DFT results

| Formula | Symmetry | Theory | Result |
|---|---|---|---|
| alpha-BiB₃O₆ | - | r2SCAN | stiffness coefficient c46 -7.7 GPa |
| Na4 O3 Sn1 | Cc | r2SCAN | stiffness coefficient c44 25.3 GPa; stiffness coefficient c55 25.8 GPa; stiffness coefficient c66 27.2 GPa; stiffness coefficient c15 4.1 GPa; stiffness coefficient c25 -0.4 GPa; stiffness coefficient c35 8.2 GPa |
| CuFeTeO6 | P42nm | r²SCAN+U and HSE06 | stiffness coefficient c11 252 GPa; stiffness coefficient c12 166 GPa; stiffness coefficient c13 138 GPa; stiffness coefficient c33 406 GPa; stiffness coefficient c44 105 GPa; stiffness coefficient c66 174 GPa |
| Zn3WN4 | Pmn21 | r2SCAN | stiffness coefficient c11 257 GPa; stiffness coefficient c12 124 GPa; stiffness coefficient c13 107 GPa; stiffness coefficient c22 254 GPa; stiffness coefficient c23 106 GPa; stiffness coefficient c33 276 GPa |
| MoP2O8 | P21212 | r²SCAN+rVV10 and r²SCAN | stiffness coefficient c44 11.1 GPa; stiffness coefficient c55 9.1 GPa; stiffness coefficient c66 78.4 GPa |
| K1 O12 P4 Pr1 | P2₁ | r2SCAN | stiffness coefficient c11 83.7 GPa; stiffness coefficient c12 15.9 GPa; stiffness coefficient c13 35.2 GPa; stiffness coefficient c22 89.8 GPa; stiffness coefficient c23 27.8 GPa; stiffness coefficient c33 96.5 GPa |
| In1 P1 S1 Zn1 | R3m | r2SCAN | stiffness coefficient c11 119 GPa; stiffness coefficient c12 46.7 GPa; stiffness coefficient c13 40.2 GPa; stiffness coefficient c33 131 GPa; stiffness coefficient c44 28.1 GPa; stiffness coefficient c14 -10.9 GPa |
| Ag2 Ge1 S1 Se2 | Cmc2₁ | r²SCAN+rVV10 and r²SCAN | stiffness coefficient c11 55.1 GPa; stiffness coefficient c12 47.5 GPa; stiffness coefficient c13 36.3 GPa; stiffness coefficient c22 83.9 GPa; stiffness coefficient c23 46.5 GPa; stiffness coefficient c33 83.5 GPa |
| Ba3 Ca1 Mo2 O9 | C2 | r²SCAN+U and HSE06 | stiffness coefficient c44 75.0 GPa; stiffness coefficient c55 78.0 GPa; stiffness coefficient c66 70.0 GPa; stiffness coefficient c15 -9.7 GPa; stiffness coefficient c25 12.5 GPa; stiffness coefficient c35 3.4 GPa |
| Ba2ZnHfS5 | Cmc21 | r²SCAN+rVV10 and r²SCAN | stiffness coefficient c11 117 GPa; stiffness coefficient c12 30.1 GPa; stiffness coefficient c13 36.6 GPa; stiffness coefficient c22 67.1 GPa; stiffness coefficient c23 39.9 GPa; stiffness coefficient c33 78.0 GPa |
| Be1 Se4 Zn3 | P4̄3m | r2SCAN | stiffness coefficient c11 98.9 GPa; stiffness coefficient c12 53.6 GPa; stiffness coefficient c44 46.3 GPa |
| Bi2 O3 | P4̄2₁c | r2SCAN | stiffness coefficient c11 73.2 GPa; stiffness coefficient c12 18.8 GPa; stiffness coefficient c13 13.8 GPa; stiffness coefficient c33 74.9 GPa; stiffness coefficient c44 30.9 GPa; stiffness coefficient c66 30.8 GPa |